First-principles data

1. Zr3MoN6 (Cmc21): r²SCAN crystallographic density D_x 6.06 g/cc, E_hull (compound itself excluded from the hull) 20 meV/atom, cohesive energy per atom 6.51 eV atom⁻¹
2. Li₄SnSe₄ (Pnma, #62): r²SCAN+rVV10 crystallographic density D_x 3.78 g/cc, E_hull (compound itself excluded from the hull) -2 meV/atom, cohesive energy per atom 3.41 eV atom⁻¹ [lab value: density 3.791 g/cm³ (orthorhombic, single crystal, calculated from X-ray cell)]
3. half-Heusler ScAuSn: rev-vdW-DF2 crystallographic density D_x 8.87 g/cc, E_hull (compound itself excluded from the hull) -100 meV/atom
4. BiSc₃Te₂ (R3̄m, #166): r²SCAN crystallographic density D_x 6.32 g/cc, E_hull (compound itself excluded from the hull) 6 meV/atom, cohesive energy per atom 4.33 eV atom⁻¹, DOS at the Fermi level 0.45 per eV per atom
5. Zn₃Te₂Se (Imm2, #44): r²SCAN crystallographic density D_x 5.53 g/cc, E_hull (compound itself excluded from the hull) 15 meV/atom, cohesive energy per atom 2.56 eV atom⁻¹
6. ScGaN2 (Pna21): r²SCAN crystallographic density D_x 4.64 g/cc, E_hull (compound itself excluded from the hull) 188 meV/atom, cohesive energy per atom 5.34 eV atom⁻¹
7. AcGaO₃ (Pm3̄m, #221): r²SCAN crystallographic density D_x 9.33 g/cc, E_hull (compound itself excluded from the hull) -43 meV/atom, cohesive energy per atom 5.94 eV atom⁻¹
8. MgS (F4̄3m, #216): r²SCAN+rVV10 crystallographic density D_x 2.09 g/cc, E_hull (compound itself excluded from the hull) 56 meV/atom, cohesive energy per atom 4.08 eV atom⁻¹ [lab value: MgS (Fm-3m): cohesive energy 185 kcal/mol (298 K); MgS (cubic, Fm-3m): density 2.68 g/cm³ (298 K)]
9. VFeCo₄Ga₂ (R3̄m, #166): r²SCAN crystallographic density D_x 8.58 g/cc, E_hull (compound itself excluded from the hull) 7 meV/atom, cohesive energy per atom 4.52 eV atom⁻¹, DOS at the Fermi level 0.25 per eV per atom
10. Pt₃Sb₂ (Ibam, #72): optB86b-vdW crystallographic density D_x 14.20 g/cc, E_hull (compound itself excluded from the hull) -6 meV/atom, DOS at the Fermi level 0.28 per eV per atom
11. PbAl2O(BO3)2 (R32): r²SCAN crystallographic density D_x 3.86 g/cc, E_hull (compound itself excluded from the hull) 44 meV/atom, cohesive energy per atom 6.17 eV atom⁻¹
12. GaOF (Pmn2₁, #31): r²SCAN crystallographic density D_x 5.53 g/cc, E_hull (compound itself excluded from the hull) 37 meV/atom, cohesive energy per atom 4.60 eV atom⁻¹
13. Mn₂V₃O₈ (P31c, #159): r²SCAN+U crystallographic density D_x 4.49 g/cc, E_hull (compound itself excluded from the hull) 38 meV/atom
14. rock-salt InTe: r²SCAN crystallographic density D_x 6.67 g/cc, E_hull (compound itself excluded from the hull) 85 meV/atom, DOS at the Fermi level 0.46 per eV per atom [lab value: InTe (I4/mcm): density 6.29 g/cm³ (298 K)]
15. Pt₅Ag₇ (Pm, #6): vdW-DF3-opt2 crystallographic density D_x 14.76 g/cc, E_hull (compound itself excluded from the hull) 31 meV/atom, DOS at the Fermi level 0.45 per eV per atom
16. HfZrC (Imma, #74): r²SCAN crystallographic density D_x 9.21 g/cc, E_hull (compound itself excluded from the hull) 12 meV/atom, cohesive energy per atom 7.33 eV atom⁻¹, DOS at the Fermi level 0.31 per eV per atom
17. La₂Be₂O₅ (C2/c, #15): r²SCAN crystallographic density D_x 6.07 g/cc, E_hull (compound itself excluded from the hull) 10 meV/atom, cohesive energy per atom 6.66 eV atom⁻¹ [lab value: density 6.061 g/cm³ (monoclinic, single crystal)]
18. Tb₅AsSe₅ (C2/m, #12): r²SCAN+rVV10 crystallographic density D_x 7.38 g/cc, E_hull (compound itself excluded from the hull) -10 meV/atom, DOS at the Fermi level 0.27 per eV per atom
19. ThRh2Au (P4/mmm): r²SCAN crystallographic density D_x 14.43 g/cc, E_hull (compound itself excluded from the hull) -79 meV/atom, cohesive energy per atom 5.84 eV atom⁻¹, DOS at the Fermi level 0.55 per eV per atom
20. Pt₃Cu₃Al₂ (Pmmm, #47): GGA-PBEsol crystallographic density D_x 12.97 g/cc, E_hull (compound itself excluded from the hull) 26 meV/atom, DOS at the Fermi level 0.23 per eV per atom
21. CaWN3 (C2/m): r²SCAN crystallographic density D_x 6.10 g/cc, E_hull (compound itself excluded from the hull) 104 meV/atom, cohesive energy per atom 5.68 eV atom⁻¹
22. Ti₅C₄N (R3̄m, #166): r²SCAN crystallographic density D_x 5.00 g/cc, E_hull (compound itself excluded from the hull) 8 meV/atom, cohesive energy per atom 7.06 eV atom⁻¹, DOS at the Fermi level 0.20 per eV per atom
23. MgHg3S4 (P-43m): r²SCAN+rVV10 crystallographic density D_x 6.32 g/cc, E_hull (compound itself excluded from the hull) 54 meV/atom, cohesive energy per atom 2.60 eV atom⁻¹
24. BaMg₉Cd₂ (I4₁/amd, #141): r²SCAN crystallographic density D_x 3.22 g/cc, E_hull (compound itself excluded from the hull) -20 meV/atom, cohesive energy per atom 1.77 eV atom⁻¹, DOS at the Fermi level 0.32 per eV per atom
25. Au2MnAl (Fm-3m): r²SCAN crystallographic density D_x 12.25 g/cc, E_hull (compound itself excluded from the hull) 17 meV/atom, cohesive energy per atom 3.77 eV atom⁻¹, DOS at the Fermi level 0.36 per eV per atom
26. CrVO4-type TiPO₄ (Cmcm, #63): r²SCAN crystallographic density D_x 3.55 g/cc, E_hull (compound itself excluded from the hull) 19 meV/atom, cohesive energy per atom 6.02 eV atom⁻¹
27. NaBaSn₂ (Amm2, #38): r²SCAN+rVV10 crystallographic density D_x 4.62 g/cc, E_hull (compound itself excluded from the hull) 57 meV/atom, cohesive energy per atom 3.12 eV atom⁻¹, DOS at the Fermi level 0.31 per eV per atom
28. Cd2SnGeP4 (I-4): r²SCAN crystallographic density D_x 4.68 g/cc, E_hull (compound itself excluded from the hull) 3 meV/atom, cohesive energy per atom 3.02 eV atom⁻¹
29. Ta₃Se (P4/nmm, #129): rev-vdW-DF2 crystallographic density D_x 13.80 g/cc, E_hull (compound itself excluded from the hull) -6 meV/atom, DOS at the Fermi level 0.68 per eV per atom
30. Na₂AuSn₃ (P6₃/mmc, #194): r²SCAN crystallographic density D_x 6.49 g/cc, E_hull (compound itself excluded from the hull) -13 meV/atom, cohesive energy per atom 2.88 eV atom⁻¹, DOS at the Fermi level 0.14 per eV per atom
31. NbAs (I4₁md, #109): r²SCAN crystallographic density D_x 7.92 g/cc, E_hull (compound itself excluded from the hull) -107 meV/atom, cohesive energy per atom 5.44 eV atom⁻¹, DOS at the Fermi level 0.06 per eV per atom [lab value: density 7.93 g/cm³ (tetragonal)]
32. Pb₂Bi₂Se₅ (P3̄m1, #164): r²SCAN+rVV10 crystallographic density D_x 7.82 g/cc, E_hull (compound itself excluded from the hull) 3 meV/atom, cohesive energy per atom 3.29 eV atom⁻¹